PBE0-D3(BJ)/SMD//B3LYP-D4 with no outer waters run on aqueous conversion of [MoOF(OH)3]⁻ (distorted square pyramidal, doublet) to [MoOF(OH)3(H2O)]⁻ (octahedral, doublet), stoichiometry completed with H₂O(l) (remark: not checked against measurements) finished: standard Gibbs energy difference (products − reactants) at 25 °C = 21.0 kJ mol⁻¹
ωB97M-V/SMD//B3LYP-D4 with 12 explicit outer waters and a learned potential's vibrations run on aqueous conversion of [Hf(SO4)(H2O)7]²⁺ (square antiprismatic, singlet, ligand bound by 1 sulfuryl O) to [Hf(SO4)(H2O)6]²⁺ (dodecahedral, singlet, ligand bound by 2 sulfuryl O), balanced by liquid water; ligand, in any protonation state: sulfate (remark: not checked against measurements; unsure by about 10 kJ/mol) finished: standard Gibbs energy difference (products − reactants) at 25 °C = 3.0 kJ mol⁻¹
ωB97M-V/SMD//B3LYP-D4 with no outer waters run on aqueous conversion of [Ta(C7H3NO4)(OH)3(H2O)] (pentagonal bipyramidal, singlet, ligand bound by 2 carboxyl O and 1 ring N) to [Ta(C7H3NO4)(OH)3] (octahedral, singlet, ligand bound by 2 carboxyl O and 1 ring N), balanced by liquid water; ligand, in any protonation state: dipicolinate (remark: not checked against measurements) finished: standard Gibbs energy difference (products − reactants) at 25 °C = 23.1 kJ mol⁻¹
LC-ωPBE-D3(BJ)/SMD//B3LYP-D4 with no outer waters run on the aqueous conversion of [In(NH3)3(OH)(H2O)2]²⁺ (octahedral, singlet) to [In(NH3)3(OH)(H2O)]²⁺ (trigonal bipyramidal, singlet), balanced by liquid water (remark: not checked against measurements) finished: standard Gibbs energy difference (products − reactants) at 25 °C = 7.3 kJ mol⁻¹